{"formula": "N5Ta4", "sg": "I4/m", "case": "one B atom captured by the Ta monovacancy, B with 3 N neighbors, incl. vacancy formation, μ_B from α-B, μ_Ta from elemental Ta", "xc": "r2SCAN", "remark": "not checked against measurements", "dissolution energy neglecting zero-point vibrations [eV]": 2.77}
{"formula": "interstitial Ru in amorphous GeSe", "case": "net charge +4, Fermi energy at midgap, cell average over ground-state sites", "xc": "r2SCAN", "remark": "not checked against measurements; a learned potential made the glass; charge or spin leaves the guest in some cells", "formation energy in the Ru-rich limit (bulk Ru reference) [eV]": 1.18, "solution energy relative to a free Ru atom [eV]": -5.09}
{"formula": "Al3Ru2", "sg": "I4/mmm", "case": "substitutional Fe on the Ru site, chemical-potential range limited by precipitation of the pure elements or by vacancies forming spontaneously, without other compounds as competing phases", "xc": "r2SCAN", "remark": "not checked against measurements", "Fe impurity formation energy in the Ru-rich limit, referenced to bulk Fe [eV]": 1.40, "Fe impurity formation energy in the Al-rich limit, referenced to bulk Fe [eV]": -0.51}
{"formula": "tungsten mononitride", "sg": "Pm-3m", "case": "substitutional Nb on the W site", "xc": "r2SCAN", "remark": "not checked against measurements", "heat of solution of niobium (references: bulk Nb and bulk W) [eV]": -0.90}